crystal & space group & case & functional & VBM depth below vacuum [eV] \\
\hline
Ba2GeO2Te2 & P21/m & (110) surface, 9.3 Å film & r2SCAN & 3.18 \\